Simulation summary

According to r2SCAN+U, CoSbOF₃ (C2/m) has a net magnetization of 0.00 μB per atom.
According to r2SCAN+D4, sulfuric acid (C2/c) has a net magnetization of 0.00 μB per atom.